{"formula": "individual platinum atom adsorbed on Si(111) whose outermost atoms are each terminated by one hydrogen atom", "xc": "r2SCAN+rVV10", "remark": "the saddle lies beneath the surface", "height above the clean surface's outermost atom (at the easiest hop's saddle) [Å]": -3.98}